Calculated properties

zinc metagermanate ilmenite, vacant oxygen site (VO), in the growth that favours it most | r2SCAN with HSE06 band edges (remark: further charges may be stable) | formation energy with Fermi level at valence band top (charge +2) -4.00 eV | formation energy with Fermi level at valence band top (charge +1) -0.79 eV | formation energy with Fermi level at valence band top (charge 0) 2.14 eV
half-Heusler TmPtSb, germanium incorporated on the antimony sublattice (GeSb), in the growth that favours it most | r2SCAN with HSE06 band edges | formation energy with Fermi level at valence band top (charge 0) 0.35 eV | formation energy with Fermi level at valence band top (charge -1) 0.37 eV